layered Ruddlesden-Popper perovskite Sr₂TiO₄, (001) film clamped to the lattice of LaNiO3, space group I4/mmm, the ideal Ruddlesden-Popper cell's axes a ≤ b, single domain at 0 K and fixed strain by LDA (remark: the same calculation in r2SCAN+rVV10 missed its lab check) => Tr(ε_static)/3 35.5, static relative permittivity along the film normal 21.6, ε_s along a 42.4, static κ along the b axis 42.4, zero-frequency relative permittivity for E ∥ c 21.6
bare W(110) vs. amorphous Si₃N₄, NH₂ and NH densities 4.3 and 4.3 nm⁻², initial uptake of HfCl4 after the inhibitor CF3COOH (100 Pa; a layer with a one-molecule gap in each cell wherever it stays), precursor at 10 Pa by transition-state theory on r²SCAN+rVV10 (no better than guessing on published processes) (remark: this method missed its lab check on sticking probabilities; first steps on ideal surfaces, not a film's selectivity; one patch of a glass that a learned potential made; the slab has a lower form; this approach missed its lab check on selectivity; uptake on Si3N4 may be too high; uptake on W(110) is rough) => log10 of the ratio of the uptake rate on W(110) to that on Si₃N₄ at 150 °C 3.1, log10 of the ratio of the uptake rate on W(110) to that on Si₃N₄ at 250 °C 3.5